{"formula": "free pair of neutral titanium and silver atoms", "case": "lowest-lying state found, central collision (b = 0), energy in the centre-of-mass frame", "xc": "scalar-relativistic CCSD(T)", "remark": "not checked against measurements", "distance of closest approach (at 1000 eV) [Å]": 0.599, "distance of closest approach (at 3000 eV) [Å]": 0.4127}
{"formula": "free pair of neutral calcium and iodine atoms", "case": "lowest-lying state found, central collision (b = 0), energy in the centre-of-mass frame", "xc": "scalar-relativistic r2SCAN", "remark": "not checked against measurements", "distance of closest approach (at 1 eV) [Å]": 2.073, "distance of closest approach (at 3 eV) [Å]": 1.981, "distance of closest approach (at 10 eV) [Å]": 1.781, "distance of closest approach (at 30 eV) [Å]": 1.506, "distance of closest approach (at 100 eV) [Å]": 1.167, "distance of closest approach (at 300 eV) [Å]": 0.872}
{"formula": "free pair of neutral barium and thallium atoms", "case": "lowest-lying state found, central collision (b = 0), energy in the centre-of-mass frame", "xc": "scalar-relativistic LDA", "remark": "not checked against measurements", "distance of closest approach (at 300 eV) [Å]": 1.049, "distance of closest approach (at 1000 eV) [Å]": 0.788, "distance of closest approach (at 3000 eV) [Å]": 0.579}
{"formula": "an isolated pair of neutral B and Mo atoms", "case": "lowest electronic state found, head-on collision, by centre-of-mass energy", "xc": "scalar-relativistic ωB97M-V", "remark": "not checked against measurements", "distance of closest approach (at 1 eV) [Å]": 1.403, "distance of closest approach (at 3 eV) [Å]": 1.335, "distance of closest approach (at 10 eV) [Å]": 1.198, "distance of closest approach (at 30 eV) [Å]": 1.015, "distance of closest approach (at 100 eV) [Å]": 0.790, "distance of closest approach (at 300 eV) [Å]": 0.579}
{"formula": "free pair of neutral sulfur and rhodium atoms", "case": "lowest-lying state found, central collision (b = 0), energy in the centre-of-mass frame", "xc": "scalar-relativistic PBE0", "remark": "not checked against measurements", "distance of closest approach (at 1000 eV) [Å]": 0.547, "distance of closest approach (at 3000 eV) [Å]": 0.3745}
{"formula": "free pair of neutral aluminum and rhodium atoms", "case": "lowest-lying state found, central collision (b = 0), energy in the centre-of-mass frame", "xc": "scalar-relativistic ωB97M-V", "remark": "not checked against measurements", "distance of closest approach (at 1 eV) [Å]": 1.632, "distance of closest approach (at 3 eV) [Å]": 1.562, "distance of closest approach (at 10 eV) [Å]": 1.418, "distance of closest approach (at 30 eV) [Å]": 1.228, "distance of closest approach (at 100 eV) [Å]": 0.988, "distance of closest approach (at 300 eV) [Å]": 0.751}
{"formula": "free pair of neutral calcium and copper atoms", "case": "lowest-lying state found, central collision (b = 0), energy in the centre-of-mass frame", "xc": "scalar-relativistic PBE0", "remark": "not checked against measurements", "distance of closest approach (at 1 eV) [Å]": 1.886, "distance of closest approach (at 3 eV) [Å]": 1.711, "distance of closest approach (at 10 eV) [Å]": 1.444, "distance of closest approach (at 30 eV) [Å]": 1.196, "distance of closest approach (at 100 eV) [Å]": 0.930, "distance of closest approach (at 300 eV) [Å]": 0.707}
{"formula": "an isolated pair of neutral Mn and Mo atoms", "case": "lowest electronic state found, head-on collision, by centre-of-mass energy", "xc": "scalar-relativistic MP2", "remark": "not checked against measurements; far from CCSD(T), as second order isn't enough", "distance of closest approach (at 3 eV) [Å]": 1.340, "distance of closest approach (at 10 eV) [Å]": 1.287, "distance of closest approach (at 30 eV) [Å]": 1.176}
{"formula": "an isolated pair of neutral N and Ir atoms", "case": "lowest electronic state found, head-on collision, by centre-of-mass energy", "xc": "scalar-relativistic MP2", "remark": "not checked against measurements; lacks spin-orbit coupling, which matters here", "distance of closest approach (at 10 eV) [Å]": 1.154, "distance of closest approach (at 30 eV) [Å]": 1.031, "distance of closest approach (at 100 eV) [Å]": 0.847}
{"formula": "free pair of neutral carbon and nitrogen atoms", "case": "lowest-lying state found, central collision (b = 0), energy in the centre-of-mass frame", "xc": "scalar-relativistic MP2", "remark": "not checked against measurements", "distance of closest approach (at 1000 eV) [Å]": 0.2045, "distance of closest approach (at 3000 eV) [Å]": 0.1087}
{"formula": "pair of neutral O atoms in vacuum", "case": "lowest-lying state found, central collision (b = 0), energy in the centre-of-mass frame", "xc": "scalar-relativistic r2SCAN", "remark": "not checked against measurements", "distance of closest approach (at 1 eV) [Å]": 0.922, "distance of closest approach (at 3 eV) [Å]": 0.894, "distance of closest approach (at 10 eV) [Å]": 0.827, "distance of closest approach (at 100 eV) [Å]": 0.568, "distance of closest approach (at 300 eV) [Å]": 0.4153, "distance of closest approach (at 1000 eV) [Å]": 0.2492}
{"formula": "free pair of neutral magnesium and palladium atoms", "case": "lowest-lying state found, central collision (b = 0), energy in the centre-of-mass frame", "xc": "scalar-relativistic CCSD(T)", "remark": "not checked against measurements", "distance of closest approach (at 3000 eV) [Å]": 0.3407}
{"formula": "free pair of neutral silicon and indium atoms", "case": "lowest-lying state found, central collision (b = 0), energy in the centre-of-mass frame", "xc": "scalar-relativistic r2SCAN", "remark": "not checked against measurements", "distance of closest approach (at 1000 eV) [Å]": 0.544, "distance of closest approach (at 3000 eV) [Å]": 0.369}
{"formula": "free pair of neutral technetium and mercury atoms", "case": "lowest-lying state found, central collision (b = 0), energy in the centre-of-mass frame", "xc": "scalar-relativistic PBE0", "remark": "not checked against measurements", "distance of closest approach (at 1000 eV) [Å]": 0.740, "distance of closest approach (at 3000 eV) [Å]": 0.542}
{"formula": "an isolated pair of neutral Cs and Os atoms", "case": "lowest electronic state found, head-on collision, by centre-of-mass energy", "xc": "scalar-relativistic CCSD(T)", "remark": "not checked against measurements; lacks spin-orbit coupling, which matters here", "distance of closest approach (at 1 eV) [Å]": 2.168, "distance of closest approach (at 3 eV) [Å]": 1.992, "distance of closest approach (at 10 eV) [Å]": 1.779, "distance of closest approach (at 30 eV) [Å]": 1.552, "distance of closest approach (at 100 eV) [Å]": 1.276}
{"formula": "free pair of neutral chromium and antimony atoms", "case": "lowest-lying state found, central collision (b = 0), energy in the centre-of-mass frame", "xc": "scalar-relativistic PBE0", "remark": "not checked against measurements", "distance of closest approach (at 1 eV) [Å]": 1.991, "distance of closest approach (at 3 eV) [Å]": 1.873, "distance of closest approach (at 10 eV) [Å]": 1.662, "distance of closest approach (at 30 eV) [Å]": 1.412, "distance of closest approach (at 100 eV) [Å]": 1.124, "distance of closest approach (at 300 eV) [Å]": 0.857}